Calculated properties

crystal & symmetry & case & theory & result \\
\hline
Rb2TlBr3 & Immm & on the lattice of K2TlBr3 & PBEsol & average nearest-neighbor distance 3.253 Å; average of the 6 shortest interatomic distances from the Rb site 3.296 Å \\
monoclinic intermetallic Ru3Ir3Co & #8 & spins 120° spiral & PBEsol & average nearest-neighbor distance 2.619 Å \\
Ti2NbRu3 & Amm2 & on the lattice of Ti2NbCo3 & PBEsol & average nearest-neighbor distance 2.583 Å; average of the 12 shortest interatomic distances from the Ru site 2.636 Å \\
cubic lead metastannate & #221 & on the lattice of PbTiO3 & r²SCAN & average nearest-neighbor distance 2.133 Å; average of the 6 shortest interatomic distances from the Sn site 1.970 Å \\
trigonal ZrV3S5Te3 & #156 & on the lattice of ZrMo3S5Te3 & r2SCAN+D3(BJ) & average nearest-neighbor distance 2.499 Å; average of the 6 shortest interatomic distances from the V site 2.485 Å \\
3R-molybdenum diselenide & - & +2% uniaxial strain along [0001], other dimensions held & HSE06+D3 & average nearest-neighbor distance 2.507 Å; shortest Se–X distance (X in the first shell) 2.507 Å; maximum first-shell Se–neighbour separation r_max 2.508 Å \\
monoclinic ordered Hf0.5Zr0.5S1.25Te0.75 & #6 & -3.6% uniaxial strain along [001], other dimensions held & r2SCAN+D3(BJ) & average nearest-neighbor distance 2.606 Å; shortest Hf–X distance (X in the first shell) 2.496 Å; maximum first-shell Hf–neighbour separation r_max 2.868 Å \\
orthorhombic strontium calcium tin phosphide (SrCaSnP2) & #36 & on the lattice of SrCaZnP2 & r²SCAN & average nearest-neighbor distance 2.724 Å; average of the 4 shortest interatomic distances from the Sn site 2.777 Å \\